r2SCAN run on fcc Ir symmetric tilt Σ5 (210)/[001] GB with Sn solute, solute at the Ir site with the most free volume, 1 atom per 0.83 nm² (remark: this method missed its lab check) finished: impurity segregation energy with respect to the substitutional position in bulk Ir (negative = attractive) = -1.01 eV